DFT results

DFT (PBEsol) run on AlN (No. 186), ordered alloy with arsenic at a site fraction x = 1/8 on the nitrogen sublattice, wurtzite structure, neutral Al8N7As cell of symmetry P3m1, in tension along [0001], other stresses relaxed (remark: not checked against measurements; earlier instabilities weren't tested) finished: change in the ideal tensile strength from the pure host's = -33.8 %